DFT results

Compound  Symmetry  System  Theory  Remark  m_e* [mₑ]  measured
alpha-cristobalite GeO2  P41212  -  GGA-PBEsol  -  0.45  -
TiZrGe2O8  P2/c  (2+2) SL  MS2  -  4.93  -
Sn2ZrHfS8  P2/m  (1+1) SL  r2SCAN+rVV10  -  0.43  -
PbThS3  P21/m  -  r²SCAN  -  1.19  -
ordered Mg0.5Hg0.5S  I-42d  -  GGA-PBEsol  -  0.17  -
InGaV2O8  P2  1 + 1 superlattice  GGA-PBEsol  -  1.90  -
TaYO4  Cmc21  -  GGA-PBEsol  -  1.63  -
LaCl2I  P21/m  -  SCAN+rVV10  doubtful  4.25  -
Ba2HFI2  P21/m  (2+2) SL  WC  doubtful  0.63  -
NaLiB2C2  P-3m1  3 + 3 superlattice  GGA-PBEsol  -  0.48  -
ordered Mg0.5Zn0.5S  P3m1  (1+1) SL  BLYP+U  -  0.20  -
Ca2GeSiN4  I-4  -  revTPSS  -  0.33  -
Na2SrSeS  P3m1  3 + 3 superlattice  SOGGA  -  0.24  -
GaP  P42/mnm  -  SCAN+rVV10  -  0.26  GaP (zincblende, F-43m): electron mass 0.35 m_e (X minimum)
CuAuCs2TeSe  C2/m  (2+2) SL  HSE  -  0.40  -
SnPb3S2Te2  Cm  -  TM  -  0.20  -